DFT results

MACE-MPA-0 (machine-learned potential) predicts that ordered Hf0.25Zr0.75O2 [P-4m2] (-2.4% strain applied along the [001] axis) has a strain-induced change in total energy of 5.994 meV atom⁻¹ and a uniaxial stress (tension positive) of -7.134 GPa.